{"formula": "orthorhombic AlGa2Ir2NiV3", "sg": "Amm2, #38", "xc": "r2SCAN", "energy of formation [eV/atom]": -0.5}
{"formula": "tetragonal In2ScY", "sg": "P4/mmm, #123", "xc": "r2SCAN", "reflectance (450 nm) [%]": 51, "reflectance (550 nm) [%]": 51, "reflectance (633 nm) [%]": 48, "reflectance (650 nm) [%]": 47}
{"formula": "Cs3LaY2S6", "sg": "C2/m", "xc": "r2SCAN+rVV10", "elastic constant (C11) [GPa]": 83.1, "elastic constant (C12) [GPa]": 24.9, "elastic constant (C13) [GPa]": 26.4, "elastic constant (C22) [GPa]": 83.2, "elastic constant (C23) [GPa]": 26.4, "elastic constant (C33) [GPa]": 85.8}
{"formula": "CeZn2", "sg": "Imma", "xc": "r2SCAN", "permittivity at 633 nm (ε1)": -7.3, "permittivity at 633 nm (ε2)": 20}
{"formula": "monoclinic Cs2F8Sb", "sg": "C2/m, #12", "xc": "r2SCAN", "energy above hull [meV/atom]": 44, "cohesive energy [eV/atom]": 3.55, "density [g/cm³]": 3.47, "formation energy with spin-orbit coupling [eV/atom]": -2.549}
{"formula": "triclinic C18H18BNO", "sg": "P-1, #2", "xc": "HSE06", "theoretical band gap [eV]": 3.6}
{"formula": "rhombohedral IrPt2Sn4", "sg": "R-3m, #166", "case": "193Ir Mössbauer parameters", "xc": "r2SCAN", "isomer shift against Ir metal (Ir) [mm/s]": -0.39}
{"formula": "trigonal F2NiO6S2", "sg": "P-3, #147", "xc": "r2SCAN+U+rVV10", "site moments (Ni) [μB]": 1.75}